Computed values

At the r²SCAN level, V$_{2}$AlC MAX phase (P6$_{3}$/mmc) (spin-orbit: if heavy) shows an electrical resistivity due to phonon scattering at room temperature in the direction of highest conductivity (r²SCAN plus any spin-orbit coupling correction) of 13.73 uOhm cm, a resistivity anisotropy ρ$_{max}$/ρ$_{min}$ (r2SCAN, with any spin-orbit correction) of 4.52, a phonon-limited electrical resistivity at 77 K from the Ziman formula of 1.08 uOhm cm, a phonon-limited TCR at room temperature (r2SCAN, including any SOC correction) of 0.458 % per K, a r2SCAN Drude scattering time τ of electrons at room temperature, including any SOC correction of 15.6 fs and an unscreened free-carrier plasma energy (r2SCAN meta-GGA, any SOC correction included) of 4.11 eV.